formula, space group, functional, calculated density [g/cm3], decomposition energy (negative if stable) [meV per atom], E_coh per atom [eV atom⁻¹], electronic density of states at the Fermi level N(E_F) [per eV per atom]
Rb₃Tl₇Bi₄, C2/m, r²SCAN+rVV10, 8.50, 7, 2.32, 0.32